DFT results

Calculations on a Si atom (bonded to 2 O at 1.61 to 1.63 Å and 2 N at 1.68 to 1.80 Å; bonded to the added O; 0.7 Å into the amorphous Si3N4 from the interface) at a Si dangling bond (backed by two N and one O) with added O (charge 0; spin moment 1 μB; at the interface) in a stack of SiO2 on Si3N4 with HSE06 hybrid DFT (remark: one small model of the interface; a lower structure may be missing) yield a Si IAO charge (ground state) of 1.64 e.
With HSE06 hybrid DFT, we obtain for a Si atom (bonded to 3 O at 1.60 to 1.63 Å and 1 S at 2.12 Å; bonded to the added S; 3.2 Å into the amorphous SiO2 from the interface) at a Si dangling bond (backed by three O) with added S (charge 0; spin moment 1 μB; 2.9 Å into the amorphous SiO2 from the interface) in a stack of SiO2-covered Si(001) (remark: one small model of the interface) a Si IAO charge (ground state) of 1.59 e.